{"formula": "silanol-terminated SiO₂(101) in the α-cristobalite structure, α_OH = 4.9 OH/nm² (single silanols only)", "case": "reaction O-HfCl3* + HCOOH → O-HfCl2(O2CH)* + HCl (co-reactant's ligand exchange; following O-H* + HfCl4 → O-HfCl3* + HCl; the grafted Hf is bonded to one O and one OH of the surface), surface cell area 1.63 nm²", "xc": "ωB97M-V//r2SCAN+rVV10", "remark": "r2SCAN+rVV10 missed its lab check on barriers; the saddle may be that of another motion", "activation barrier (from the adsorbed state) [eV]": 1.08, "transition-state energy (relative to the separated reactants) [eV]": -0.02, "reverse barrier (from the adsorbed products) [eV]": 0.06, "overall barrier (largest rise from any state to a later one, desorption included) [eV]": 1.16}
{"formula": "dimerized Si(100)-(2×1) surface saturated with one H atom per dimer atom", "case": "reaction MoCp2H2 → MoH(C5H5)2* + H* (opening one of the surface's Si-Si bonds; MoCp2H2 = bis(cyclopentadienyl)dihydridomolybdenum), 1.18 nm² surface unit cell", "xc": "optB88-vdW//r2SCAN+rVV10", "remark": "r2SCAN+rVV10 missed its lab check on barriers", "activation barrier (from the adsorbed state) [eV]": 1.51, "transition-state energy (relative to the separated reactants) [eV]": 0.85}